[r2SCAN+rVV10] C12H10Na2O6P2 (C2/c, No. 15): dE_g/dP = -87.9 meV/GPa, calculated band-gap deformation potential dE_g/d ln V = 1.69 eV, calculated direct band gap deformation potential ∂Eg,dir/∂ln V = 1.25 eV, hydrostatic bulk modulus = 19.3 GPa